DFT results

When the (100) surface of Ca4YSe5 [I4/m] (9.2 Å film) is calculated with PBEsol (remark: doubtful), the density of states within about 0.2 eV of the Fermi level is 0.376 states/eV per atom.

We ran PBEsol on the (10-11) face of Ti2Ni2Zn3 [R-3m, No. 166] (10.7 Å film) and found that its density of states within about 0.2 eV of the Fermi level is 0.637 states/eV per atom.

We ran HSE06 on Ti3ZnN [P63/mmc, No. 194] and found that its density of states within about 0.2 eV of the Fermi level is 0.263 states/eV per atom.

We ran LDA on the (100) surface of WMo [P4/nmm] (4.4 Å film) (remark: doubtful) and found that its density of states within about 0.2 eV of the Fermi level is 0.898 states/eV per atom.

When the (10-10) surface of LaAu2AgAl2 [P-3m1] (11.5 Å film) is calculated with PBEsol, the density of states within about 0.2 eV of the Fermi level is 0.603 states/eV per atom.

When the (0001) face of Ta2Mo3 [R-3m, No. 166] (4.6 Å film) is calculated with AM05, the density of states within about 0.2 eV of the Fermi level is 1.252 states/eV per atom.

When GaSn2Bi [I-42d] is calculated with mBEEF, the density of states within about 0.2 eV of the Fermi level is 0.112 states/eV per atom.

When the (110) surface of MgSc2In [Pmmm] (5.2 Å film) is calculated with PBEsol, the density of states within about 0.2 eV of the Fermi level is 1.629 states/eV per atom.

We ran vdW-DF3-opt2 on the (11-20) face of Ti4SnC2Se [P-6m2, No. 187] (8.0 Å film) and found that its density of states within about 0.2 eV of the Fermi level is 0.546 states/eV per atom.

We ran r2SCAN on the (001) face of UTcC2 [Pnma, No. 62] (11.0 Å film) and found that its density of states within about 0.2 eV of the Fermi level is 1.308 states/eV per atom.

When the (010) surface of Y3Ni2Si2 [Immm] (4.1 Å film) is calculated with LDA, the density of states within about 0.2 eV of the Fermi level is 0.975 states/eV per atom.

When the (100) face of Mo2CoB2 [Immm, No. 71] (9.4 Å film) is calculated with PBEsol, the density of states within about 0.2 eV of the Fermi level is 0.599 states/eV per atom.

We ran r2SCAN on the (101) face of FeCo3Ga2 [P4/mmm, No. 123] (5.4 Å film) and found that its density of states within about 0.2 eV of the Fermi level is 0.450 states/eV per atom and its largest spin moment on one atom is 3.064 μB.

We ran HSE06 on the (100) face of Sc2Mn2CSi2 [I4/mmm, No. 139] (3.8 Å film) and found that its density of states within about 0.2 eV of the Fermi level is 0.208 states/eV per atom, its spin polarisation near the Fermi level is 99.92 % and its largest spin moment on one atom is 4.083 μB.

When a 2D sheet of RhNbSe2Te2 [Pm, No. 6] (2 layers) is calculated with MVS, the density of states within about 0.2 eV of the Fermi level is 0.122 states/eV per atom.

When hcp Sn [P63/mmc, No. 194] is calculated with WC, the density of states within about 0.2 eV of the Fermi level is 0.511 states/eV per atom and the mean Fermi velocity is 12.39 10⁵ m/s.